First-principles data

We ran r²SCAN on an O atom (of a hydroxyl; neighbours Zn at 2.04 Å (which has 3 O), Ga at 2.06 Å (5 O), Ga at 2.20 Å (5 O); H at 0.977 Å; 0.98 Å from the defect) at interstitial H (charge -1; as a hydroxyl; nearest metals Ga at 2.2 Å, Zn at 2.4 Å, Ga at 2.4 Å, In at 2.9 Å and Ga at 3.0 Å) in amorphous InGaZnO4 (remark: such values missed their lab check; a learned potential made the glass; metals trap two of the electrons, and in HSE06 such forms are almost never as stable as charge +1; includes a lasting rearrangement of the glass) and found that its ¹⁷O quadrupolar coupling constant C_Q is -4.72 MHz and its asymmetry ηQ of the quadrupole coupling tensor is 0.54.